DFT results

Q: What does r2SCAN+U+rVV10 give for triclinic CsCdFe₂Cl₈ in No. 2?
A: The electron effective mass along [100] is 9.7 m0.

Q: What does r²SCAN give for monoclinic Pd₂AsSe₃ in No. 12?
A: The reflectivity (450 nm) is 63 %, the reflectivity (550 nm) is 65 %, the reflectivity (633 nm) is 65 % and the reflectivity (650 nm) is 65 %.

Task: estimate the r2SCAN+rVV10 result for triclinic MnPS₄ in No. 2.
Answer: energy above the convex hull 11 meV per atom, cohesive energy (E_coh) 3.77 eV atom⁻¹ and crystallographic density Dx 2.82 g/cm^3

Task: estimate the r²SCAN result for rhombohedral NiGaGe in No. 166 (remark: metallic, and in good metals electrons carry most of the heat).
Answer: bulk-to-shear modulus ratio 2.91, longitudinal sound velocity vL 4.82 km s⁻¹, transverse acoustic velocity 2.34 km s⁻¹, average acoustic velocity 2.63 km s⁻¹, Debye temperature θD 319 K and minimum lattice thermal conductivity κ_min 0.88 W/(m·K)

Q: What does r²SCAN give for tetragonal Au₂TiAl in No. 123?
A: The V/N is 16.5 A^3/atom.

Q: What does r2SCAN+U shifted to the HSE06 gap give for orthorhombic Ba₂MnNbO₆ in No. 62?
A: The RI at 589 nm (along a) is 2.35, the refractive index along the b axis at 589 nm is 2.31 and the nc(589 nm) is 2.32.

Task: estimate the r2SCAN+U result for monoclinic YPuO₅ in No. 15.
Answer: energy above the convex hull 153 meV per atom and crystallographic density Dx 6.44 g/cm^3

Q: What does r²SCAN give for monoclinic Fr₂Rb₃IO₆ in No. 12?
A: The electron effective mass perpendicular to the bc plane is 0.38 m0, the electron effective mass along b is 0.39 m0 and the electron m* (∥ c) is 0.39 m0.

Task: estimate the r2SCAN+rVV10 result for rhombohedral TlIrCl₆ in No. 166.
Answer: mean Tl Bader volume 21.8 Å³, mean Ir Bader volume 14.5 Å³ and mean Cl Bader volume 30.7 Å³

Q: What does r2SCAN+rVV10 give for monoclinic K₃Tb₂BiTe₆ in No. 12?
A: The energy offset between the first and second valence bands is 0.00 eV.

Task: estimate the r²SCAN result for Ni3Sb2 in Ibam.
Answer: unscreened plasma energy of the conduction electrons 3.93 eV, unscreened plasma energy (minimum over polarisation directions) 3.63 eV, position of the lowest plasmon resonance 17.56 eV, −ε1/ε2 at 633 nm 0.20, solar energy absorption of an opaque layer 38 % and light transmittance τv of a 10 nm layer 22 %

Q: What does r²SCAN give for tetragonal GaTiTaO₆ in No. 102?
A: The modulus of elasticity in shear is 116 GPa, the elastic modulus is 298 GPa, the lateral contraction ratio ν is 0.29, the crystallographic density Dx is 6.81 g/cm^3, the bulk modulus B is 233 GPa and the universal anisotropy index A^U is 1.2.